First-principles data

According to r²SCAN+rVV10, GeSi2Se6 [P21/c, no. 14] has a formation enthalpy of -0.43 eV atom⁻¹. At the HSEsol level, RbCuFe2Se4 [P31] shows a formation enthalpy of -0.60 eV atom⁻¹. At the r2SCAN level, MnFeB [Ima2] shows a formation enthalpy of -0.23 eV atom⁻¹. According to r2SCAN, Mg2O [P-3m1] has a formation enthalpy of -1.72 eV atom⁻¹. According to r2SCAN, Mg3BeO4 [Pca21, no. 29] has a formation enthalpy of -2.90 eV atom⁻¹. At the r²SCAN+rVV10 level, Mg2WSe5 [P1, no. 1] shows a formation enthalpy of -0.91 eV atom⁻¹. At the r²SCAN+rVV10 level, MoGe3P5 [P-3m1, no. 164] shows a formation enthalpy of -0.16 eV atom⁻¹. According to r²SCAN+rVV10, Sn3NbTe5 [P1, no. 1] has a formation enthalpy of -0.32 eV atom⁻¹. According to r2SCAN, ScAlSiO5 [Pmma, no. 51] has a formation enthalpy of -3.22 eV atom⁻¹. According to r²SCAN+U, YNiBO4 [P-3m1, no. 164] has a formation enthalpy of -2.49 eV atom⁻¹. According to r2SCAN, TiCr2In [Fm-3m, no. 225] has a formation enthalpy of 0.04 eV atom⁻¹. At the r2SCAN level, Zr5B4 [P-6m2, no. 187] shows a formation enthalpy of -0.69 eV atom⁻¹. According to r²SCAN+rVV10, AlTaWO7 [P21/c, no. 14] has a formation enthalpy of -2.86 eV atom⁻¹. At the r2SCAN level, wurtzite-stannite Ag2ZnSiS4 shows a formation enthalpy of -0.60 eV atom⁻¹. At the r²SCAN+U level, Cs2NiMnO4 [P2] shows a formation enthalpy of -1.49 eV atom⁻¹. According to r²SCAN+U, BaBiMnFeO5 [P4/nmm, no. 129] has a formation enthalpy of -2.00 eV atom⁻¹. At the r²SCANh level, Na2Ga2Te3 [R32, no. 155] shows a formation enthalpy of -0.77 eV atom⁻¹. At the r2SCAN level, SrI2-type CaCl2 shows a formation enthalpy of -2.73 eV atom⁻¹. Measurements on CaCl2 (Pnnm) find a formation enthalpy of -190 kcal/mol. At the r²SCAN+rVV10 level, Pd2SnBi2 [P21/m, no. 11] shows a formation enthalpy of -0.32 eV atom⁻¹. According to r²SCAN+rVV10, In2TeS5 [P-1] has a formation enthalpy of -0.41 eV atom⁻¹. At the r²SCAN+rVV10 level, HgCdO2 [R-3m, no. 166] shows a formation enthalpy of -0.89 eV atom⁻¹. At the r2SCAN level, TiAg5Hg [P4/nmm, no. 129] shows a formation enthalpy of -0.01 eV atom⁻¹. At the r2SCAN level, Sr2Ca2Ru5Os3As8 [P2, no. 3] shows a formation enthalpy of -0.61 eV atom⁻¹. According to r2SCAN, AlV8N9 [R-3m, no. 166] has a formation enthalpy of -1.35 eV atom⁻¹.